(101) surface of α-cristobalite SiO₂ with a single-silanol density of 4.9 nm⁻², C atom (in C8H8O2Ru; bonded to O and Ru; one of 2 alike) of the adsorbed product of the step Ru(chd)(CO)3 → Ru(chd)(CO)2* + CO (chd = 1,3-cyclohexadiene), adsorption density 0.61 nm⁻²; PBEsol ΔSCF on r2SCAN+rVV10 geometries (remark: not checked against measurements; the product may have lower forms); core-level C 1s binding-energy shift (relative to C bonded to O and Ru in gaseous Ru(chd)(CO)3) -1.01 eV